Compound & System & Functional & Remark & Change in atomic-sphere s occupancy Δns (same atom, with the defect minus without) \\
\hline
a-In–Ga–Zn–O with cation ratio In:Ga:Zn = 1:3:6 & Zn atom (with a share of the trapped electrons; neighbours O at 1.97, 2.09 and 2.21 Å; nearest metal Ga at 2.55 Å; 1.3 Å from the defect) at an O vacancy with one H 2.5 Å away (charge -1; as H on metal; the missing O was bonded to 1 Ga and 2 Zn; the metals nearest to the vacant site are Zn at 1.3 Å, Ga at 1.7 Å, Ga at 2.8 Å, Zn at 2.9 Å and Zn at 3.4 Å) & r²SCAN & a learned potential made the glass; metals trap two of the electrons, and in HSE06 such forms are almost never as stable as charge +1 & 0.06 \\
amorphous indium-gallium oxide (2:1 In:Ga) & Ga atom (with a share of the trapped electrons; neighbours O at 1.85, 1.85 and 1.88 Å; nearest metal In at 2.64 Å; 2.77 Å from the defect) at interstitial H (charge -1; as a hydroxyl; nearest metals In at 2.5 Å, In at 2.7 Å, In at 2.7 Å, In at 2.7 Å and In at 2.8 Å) & r²SCAN & a learned potential made the glass; metals trap two of the electrons, and in HSE06 such forms are almost never as stable as charge +1; includes a lasting rearrangement of the glass & 0.07 \\
a-In–Ga–Zn–O with cation ratio In:Ga:Zn = 2:3:1 & Ga atom (with a share of the trapped electrons; neighbours O at 1.87, 1.87 and 1.88 Å; nearest metal Ga at 2.44 Å; 1.56 Å from the defect) at an O vacancy (charge 0; the missing O was bonded to 2 Ga and 1 Zn; nearest metals Ga at 1.6 Å, Ga at 1.7 Å, Zn at 2.7 Å, Ga at 3.4 Å and Zn at 3.5 Å) & r²SCAN & a learned potential made the glass & 0.07 \\
amorphous Ga-Zn oxide (Ga:Zn = 1:2) & Zn atom (with a share of the trapped electrons; neighbours O at 2.00, 2.13 and 2.19 Å; nearest metal Ga at 2.70 Å; 1.56 Å from the defect) at an O vacancy (charge 0; the missing O was bonded to 1 Ga and 2 Zn; nearest metals Zn at 1.6 Å, Zn at 1.6 Å, Ga at 1.6 Å, Zn at 3.3 Å and Zn at 3.4 Å) & r²SCAN & a learned potential made the glass & 0.07 \\